{"formula": "Li2Cd2O3", "sg": "C2/m", "xc": "DFT (r2SCAN)", "Bader charge on O [e]": -1.37}
{"formula": "LiIO4", "sg": "P2/c", "xc": "DFT (r2SCAN)", "calculated band gap [eV]": 2.13}